| Crystal | Case | Functional | Remark | Result |
|---|---|---|---|---|
| bare tetragonal SrTiO3(001), TiO2-ended | ordered monolayer of the alcohol C10H5F17O (R-OH → RO* + H*, R = 1H,1H,2H,2H-perfluorodecyl, H* on a surface anion), 2.2 × 10¹⁴ molecules/cm², 2 per cell | optB88-vdW on rev-vdW-DF2 geometries | this kind of calculation missed its lab check; such changes were mostly too negative | vacuum level shift ΔE_vac on coating, excluding band bending 0.07 eV |
| clean Pd(111) single-crystal surface | ordered monolayer of the carboxylic acid C7H6O2 (R-COOH → RCOO* + ½ H2, R = phenyl), 3.81 × 10¹⁴ molecules/cm², 2 per cell | r2SCAN+rVV10 on rev-vdW-DF2 geometries | this kind of calculation missed its lab check; r2SCAN+rVV10's magnetism here may be an artefact; such changes were mostly too negative | ΔΦ -1.36 eV |
| bare rutile SnO2(110) | ordered monolayer of the carboxylic acid C13H10O2 (R-COOH → RCOO* + H*, R = biphenyl-4-yl, H* on a surface anion), 3.11 molecules per nm², 2 per cell | BEEF-vdW on rev-vdW-DF2 geometries | this kind of calculation missed its lab check; sensitive to the slab's thickness; such changes were mostly too negative | vacuum level shift ΔE_vac on coating, excluding band bending -2.05 eV |
| bare monoclinic HfO2(001) substrate | ordered monolayer of the thiol C7H8S (R-SH → RS* + H*, R = benzyl, H* on a surface anion), 2.53 × 10¹⁴ molecules/cm², 2 per cell | rev-vdW-DF2 | this kind of calculation missed its lab check; such changes were mostly too negative; the surface may rebuild to a lower form; includes a rearrangement of the surface | vacuum level shift ΔE_vac on coating, excluding band bending -0.61 eV |
| bare Mo(110) | ordered monolayer of the sulfonic acid C6H6O3S (R-SO3H → RSO3* + ½ H2, R = phenyl), 4.09 molecules per nm², 2 per cell | rev-vdW-DF2 | this kind of calculation missed its lab check; such changes were mostly too negative | ΔΦ -2.81 eV |
| clean W(110) single-crystal surface | ordered monolayer of the alcohol C10H5F17O (R-OH → RO* + ½ H2, R = 1H,1H,2H,2H-perfluorodecyl), 3.54 × 10¹⁴ molecules/cm², 1 per cell | BEEF-vdW on rev-vdW-DF2 geometries | this kind of calculation missed its lab check; such changes were mostly too negative | ΔΦ 0.04 eV |
| pristine (10-10) surface of wurtzite ZnO | ordered monolayer of the amine C4H11N (R-NH2 → RNH2*, R = butyl), 4.47 × 10¹⁴ molecules/cm², 3 per cell | r2SCAN+rVV10 on rev-vdW-DF2 geometries | this kind of calculation missed its lab check; such changes were mostly too negative | vacuum level shift ΔE_vac on coating, excluding band bending -2.59 eV |
| clean Ti(0001) single-crystal surface | ordered monolayer of the amine C18H39N (R-NH2 → RNH2*, R = octadecyl), 4.49 × 10¹⁴ molecules/cm², 1 per cell | BEEF-vdW on rev-vdW-DF2 geometries | this kind of calculation missed its lab check; r2SCAN+rVV10's magnetism here may be an artefact; such changes were mostly too negative; without spin, though the layer may be magnetic | ΔΦ -2.64 eV |
| clean Cu(100) single-crystal surface | ordered monolayer of the sulfonic acid C6H6O3S (R-SO3H → RSO3* + ½ H2, R = phenyl), 5.26 × 10¹⁴ molecules/cm², 2 per cell | rev-vdW-DF2 | this kind of calculation missed its lab check; such changes were mostly too negative | ΔΦ -1.74 eV |
| clean Pt(111) single-crystal surface | ordered monolayer of the carboxylic acid C9H18O2 (R-COOH → RCOO* + ½ H2, R = octyl), 5 × 10¹⁴ molecules/cm², 1 per cell | rev-vdW-DF2 | this kind of calculation missed its lab check; such changes were mostly too negative | ΔΦ -2.22 eV |
| bare monoclinic ZrO2(001) substrate | ordered monolayer of the phosphonic acid C10H6F17O3P (R-PO(OH)2 → RPO3H* + H*, R = 1H,1H,2H,2H-perfluorodecyl, H* on a surface anion), 2.48 × 10¹⁴ molecules/cm², 2 per cell | optB88-vdW on rev-vdW-DF2 geometries | this kind of calculation missed its lab check; such changes were mostly too negative; the surface may rebuild to a lower form; protons moved, so the layer isn't quite the equation's product; includes a rearrangement of the surface | vacuum level shift ΔE_vac on coating, excluding band bending -0.33 eV |
| bare rutile TiO2(110) | ordered monolayer of the carboxylic acid C12H25NO2 (R-COOH → RCOO* + H*, R = 11-aminoundecyl, H* on a surface anion), 2.61 × 10¹⁴ molecules/cm², 1 per cell | optB88-vdW on rev-vdW-DF2 geometries | this kind of calculation missed its lab check; sensitive to the slab's thickness; such changes were mostly too negative | vacuum level shift ΔE_vac on coating, excluding band bending -1.98 eV |